Calculated properties

At the r2SCAN level, the (001) facet of PbWS4 [#88] (film thickness 7.8 Å) (remark: doubtful: it includes the strain energy of another functional's geometry) shows a surface energy γ of 0.09 J/m².

At the PET-OMat-S (machine-learned potential) level, the (110) facet of tetragonal AgGaS2 (film thickness 10.0 Å) shows a surface energy γ of 0.33 J/m².

According to revPBE, the (001) facet of bcc In (film thickness 9.5 Å) (remark: doubtful: it includes the strain energy of another functional's geometry) has a surface energy γ of 0.29 J/m². When In (phase not stated) is measured, the mean surface energy is 0.674 J/m² (high temperature, printed temperature unit doubtful).

At the revPBE level, the (100) facet of CaCo2P2 [#139] (film thickness 7.7 Å) (remark: doubtful: it includes the strain energy of another functional's geometry) shows a surface energy γ of 1.31 J/m².

At the PET-OMat-S (machine-learned potential) level, the (100) facet of CsCuCl2Br [#63] (film thickness 10.8 Å) shows a surface energy γ of 0.11 J/m².

At the PBEsol level, the (001) surface of rock-salt TiC [Fm-3m] (10.7 Å film) shows a surface energy γ of 1.89 J/m². As measured, TiC (Fm-3m) has a mean surface energy of 1.19 J/m² (polycrystal).

According to PBE+D4, the (100) facet of SrSi [#63] (film thickness 7.1 Å) (remark: doubtful: it includes the strain energy of another functional's geometry) has a surface energy γ of 1.07 J/m².

According to SevenNet-l3i5+D3(BJ) (machine-learned potential), the (100) facet of ScTaO4 [#119] (film thickness 7.8 Å) has a surface energy γ of 1.01 J/m².